YPd8Ga4 (space group I4/mmm) was studied in DFT-r2SCAN, where its unscreened Drude plasma energy equals 4.67 eV, its Q_LSP (−ε′/ε″) at 633 nm equals 0.34, its solar absorptance of an opaque sample equals 35 %, its fraction of daylight transmitted by a 10-nm-thick film equals 27 %, its energy width ΔE of the hyperbolic window equals 0.00 eV and its absorptive part ε2 of the interband dielectric function averaged from 800 to 2500 nm equals 41. Within DFT-r2SCAN, Er2Ru3Si5 (space group Ibam) is found to have an unscreened Drude plasma energy of 1.67 eV, a lowest bare plasma energy over all polarisations of 1.06 eV, a lowest plasmon energy ħω_pl of 19.45 eV, a solar absorptance of an opaque sample of 53 %, a fraction of daylight transmitted by a 10-nm-thick film of 28 % and an energy width ΔE of the hyperbolic window of 0.00 eV. Co5Ni (space group P-62m) was studied in DFT-r2SCAN, where its unscreened Drude plasma energy equals 6.67 eV, its lowest bare plasma energy over all polarisations equals 6.61 eV, its Q_LSP (−ε′/ε″) at 633 nm equals 0.22, its solar absorptance of an opaque sample equals 31 %, its fraction of daylight transmitted by a 10-nm-thick film equals 11 % and its energy width ΔE of the hyperbolic window equals 0.00 eV. BaCaGa (space group P4/nmm) was studied in DFT-r2SCAN, where its unscreened Drude plasma energy equals 1.88 eV, its lowest bare plasma energy over all polarisations equals 1.53 eV, its lowest plasmon energy ħω_pl equals 8.90 eV, its Q_LSP (−ε′/ε″) at 633 nm equals 0.10, its solar absorptance of an opaque sample equals 52 % and its fraction of daylight transmitted by a 10-nm-thick film equals 35 %. Within DFT-r2SCAN, Ir2RhSn4 (space group R-3m, No. 166) is found to have an unscreened Drude plasma energy of 5.24 eV, a lowest bare plasma energy over all polarisations of 2.90 eV, a lowest plasmon energy ħω_pl of 16.04 eV, a Q_LSP (−ε′/ε″) at 633 nm of 0.16, a solar absorptance of an opaque sample of 42 % and a fraction of daylight transmitted by a 10-nm-thick film of 34 %. Within DFT-r2SCAN, CrHf2Rh (space group P4/mmm, No. 123) is found to have an unscreened Drude plasma energy of 3.77 eV, a lowest bare plasma energy over all polarisations of 2.79 eV, a lowest plasmon energy ħω_pl of 13.22 eV, a solar absorptance of an opaque sample of 43 %, a fraction of daylight transmitted by a 10-nm-thick film of 27 % and an energy width ΔE of the hyperbolic window of 0.00 eV. Within DFT-r2SCAN, Ca3Pt4Si2 (space group C2/m, No. 12) is found to have an unscreened Drude plasma energy of 3.93 eV, a lowest bare plasma energy over all polarisations of 2.07 eV, a lowest plasmon energy ħω_pl of 13.05 eV, a Q_LSP (−ε′/ε″) at 633 nm of 0.43, a solar absorptance of an opaque sample of 39 % and a fraction of daylight transmitted by a 10-nm-thick film of 36 %. InLaPdRh (space group P-6m2, No. 187) was studied in DFT-r2SCAN, where its unscreened Drude plasma energy equals 3.89 eV, its lowest bare plasma energy over all polarisations equals 2.88 eV, its lowest plasmon energy ħω_pl equals 10.39 eV, its Q_LSP (−ε′/ε″) at 633 nm equals 0.10, its solar absorptance of an opaque sample equals 41 % and its fraction of daylight transmitted by a 10-nm-thick film equals 30 %. Within DFT-r2SCAN, AlAuC2Mn4 (space group P-6m2, No. 187) is found to have an unscreened Drude plasma energy of 1.55 eV, a lowest bare plasma energy over all polarisations of 1.48 eV, a lowest plasmon energy ħω_pl of 12.35 eV, a Q_LSP (−ε′/ε″) at 633 nm of 0.02, a solar absorptance of an opaque sample of 43 % and a fraction of daylight transmitted by a 10-nm-thick film of 23 %. As3Pt4Sr2 (space group I-4m2, No. 119) was studied in DFT-r2SCAN, where its unscreened Drude plasma energy equals 3.12 eV, its lowest bare plasma energy over all polarisations equals 1.67 eV, its lowest plasmon energy ħω_pl equals 13.77 eV, its solar absorptance of an opaque sample equals 50 %, its fraction of daylight transmitted by a 10-nm-thick film equals 36 % and its energy width ΔE of the hyperbolic window equals 0.07 eV. Within DFT-r2SCAN, GaTaZr (space group Ima2, No. 46) is found to have an unscreened Drude plasma energy of 3.13 eV, a lowest bare plasma energy over all polarisations of 2.69 eV, a lowest plasmon energy ħω_pl of 17.73 eV, a solar absorptance of an opaque sample of 44 %, a fraction of daylight transmitted by a 10-nm-thick film of 23 % and an energy width ΔE of the hyperbolic window of 0.00 eV. CuScSe3Tl (space group P21/m, No. 11) was studied in r²SCAN+rVV10, where its unscreened Drude plasma energy equals 2.14 eV, its lowest bare plasma energy over all polarisations equals 1.23 eV, its lowest plasmon energy ħω_pl equals 17.15 eV, its solar absorptance of an opaque sample equals 70 %, its fraction of daylight transmitted by a 10-nm-thick film equals 66 % and its energy width ΔE of the hyperbolic window equals 0.00 eV. Within r²SCAN+rVV10, Ba2CuIrN (space group P4/mmm, No. 123) is found to have an unscreened Drude plasma energy of 4.30 eV, a lowest bare plasma energy over all polarisations of 3.34 eV, a lowest plasmon energy ħω_pl of 10.97 eV, an interband absorption onset energy of 0.68 eV, a Q_LSP (−ε′/ε″) at 633 nm of 0.06 and a solar absorptance of an opaque sample of 52 %. IrNiPu (space group Imma, No. 74) was studied in DFT-r2SCAN, where its unscreened Drude plasma energy equals 3.05 eV, its lowest bare plasma energy over all polarisations equals 2.83 eV, its lowest plasmon energy ħω_pl equals 14.36 eV, its Q_LSP (−ε′/ε″) at 633 nm equals 0.32, its solar absorptance of an opaque sample equals 37 % and its fraction of daylight transmitted by a 10-nm-thick film equals 20 %. LiRu2Sc3 (space group P4/mmm, No. 123) was studied in DFT-r2SCAN, where its unscreened Drude plasma energy equals 4.47 eV, its lowest bare plasma energy over all polarisations equals 3.95 eV, its lowest plasmon energy ħω_pl equals 11.85 eV, its Q_LSP (−ε′/ε″) at 633 nm equals 0.01, its solar absorptance of an opaque sample equals 46 % and its fraction of daylight transmitted by a 10-nm-thick film equals 33 %. Hf2ScZr4 (space group R-3m, No. 166) was studied in DFT-r2SCAN, where its unscreened Drude plasma energy equals 3.14 eV, its lowest bare plasma energy over all polarisations equals 2.37 eV, its lowest plasmon energy ħω_pl equals 16.06 eV, its Q_LSP (−ε′/ε″) at 633 nm equals 0.06, its solar absorptance of an opaque sample equals 39 % and its fraction of daylight transmitted by a 10-nm-thick film equals 18 %.